DFT results

CdZnSeS (R3m) by HSE06 with spin–orbit coupling => thermoelectric power of the undoped crystal at 900 K with density-of-states scattering -841 μV/K
TlAlF4 (C2/c), holes by r2SCAN with spin–orbit coupling => thermopower at 900 K for a doping level of 1e+18 cm⁻³ 843 μV/K, thermopower at 900 K for a doping level of 1e+19 cm⁻³ 644 μV/K, thermopower at 900 K for a doping level of 1e+20 cm⁻³ 446 μV/K, thermopower at 900 K for a doping level of 1e+21 cm⁻³ 246 μV/K
CaSnIrO6 (P-31c, trigonal) by r²SCAN => calcium phonon band centre 196 1/cm, tin phonon band centre 194 1/cm, iridium phonon band centre 199 1/cm, oxygen phonon band centre 451 1/cm
La15GdO24 (C2, monoclinic) by r²SCAN => rms atomic displacement of lanthanum per Cartesian direction at 298 K 0.070 Å, rms atomic displacement of gadolinium per Cartesian direction at 298 K 0.068 Å, rms atomic displacement of oxygen per Cartesian direction at 298 K 0.088 Å
Cu3TaTe2Se2 (Cmm2, orthorhombic) by r2SCAN+rVV10 and r2SCAN => frequency of the most intense IR-active phonon 275 1/cm, maximum IR mode intensity 58.8 km/mol, total integrated IR intensity 156 km/mol, highest infrared-active longitudinal optical mode frequency 279 1/cm
BaSbF5 (Pbcm, orthorhombic), hole carriers by HSE06 with spin–orbit coupling => thermopower at 300 K for a doping level of 1e+18 cm⁻³ 610 μV/K, thermopower at 300 K for a doping level of 1e+19 cm⁻³ 412 μV/K, thermopower at 300 K for a doping level of 1e+20 cm⁻³ 220 μV/K, thermopower at 300 K for a doping level of 1e+21 cm⁻³ 61 μV/K
CaSnO3 (Pnma) by r²SCAN => dω/dP of the highest-frequency phonon 6.0 cm-1/GPa, γi of the highest-frequency mode 1.38, smallest Gruneisen parameter of phonon modes at 50 cm-1 and above 0.4, incompressibility 166 GPa [measured: bulk modulus = 163 GPa (GdFeO3-type perovskite, isothermal, from high-pressure compression)]
NiRhF6 (R-3), at 300 K by r2SCAN+U => lattice contribution to the thermal conductivity 10 W/m-K, isotopically pure κph 10 W/m-K, κph with boundary scattering for 100 nm grains 7.3 W/m-K, lattice contribution to the thermal diffusivity 3.7 mm²/s, CV per unit volume 2.85 MJ/(m³ K), Cv-weighted anharmonic phonon linewidth as % of frequency 2.3
LiAlSiO4·H2O (Pna21) by HSE06 => ion-clamped dielectric constant 2.28, real part of the refractive index 1.51, birefringence δ 0.030, reflectivity below the band gap 0.041, αe 7.55 Å³ per formula unit
MgCd4O5 (I4/m, tetragonal) by r2SCAN with spin–orbit coupling (remark: The undoped crystal's own electrons and holes change the coefficient by 10 μV/K or more up to 10¹⁹ per cm³ at 600 K and up to 10²⁰ at 900 K, and the second set's often at heavier doping and lower temperature too. Those values, of which some even have their sign reversed, hang on the gap, and on giving electrons and holes the same relaxation time. r2SCAN usually makes a gap too narrow. HSE06 gives these bands a gap of 1.33 eV) => ni at 600 K 4.9e+17 cm⁻³, ni at 900 K 4.7e+18 cm⁻³
Ba3SrRhO6 (R-3c), at 300 K by r²SCAN => a-axis phonon thermal conductivity κph 3.2 W/m-K, b-axis lattice thermal conductivity 3.2 W/m-K, κ_lat (c axis) 4.6 W/m-K
Sn2TeS6 (P-31m, trigonal) by r2SCAN with spin–orbit coupling (remark: The undoped crystal's own electrons and holes change the coefficient by 10 μV/K or more up to 10¹⁸ per cm³ at 900 K, and the second set's often at heavier doping and lower temperature too. Those values hang on the gap, and on giving electrons and holes the same relaxation time. r2SCAN usually makes a gap too narrow. HSE06 gives these bands a gap of 1.36 eV) => ratio of a-axis electrical conductivity to relaxation time at 600 K without doping 0.00089 ×10¹⁸ per Ω m s, ratio of a-axis electrical conductivity to relaxation time at 900 K without doping 0.041 ×10¹⁸ per Ω m s, intrinsic σ/τ along c at 600 K 0.00059 ×10¹⁸ per Ω m s, intrinsic σ/τ along c at 900 K 0.020 ×10¹⁸ per Ω m s